Computed values

With r2SCAN+rVV10, we obtain for Pt3ReS6Se2 (P2/m) a density of states within about 0.4 eV of the Fermi level of 0.251 states/eV per atom, a spin polarisation near the Fermi level of -9.83 % and a largest spin moment on one atom of 1.941 μB. Calculations on Al3Cu (Pm-3m) with DFT (LDA) yield a density of states within about 0.2 eV of the Fermi level of 0.352 states/eV per atom, a mean Fermi velocity of 12.22 10⁵ m/s, a shear modulus (Hill average) of 39.98 GPa, a Young's modulus (Hill average) of 106.5 GPa, an elastic constant C11 of 185.9 GPa and an elastic constant C12 of 64.89 GPa.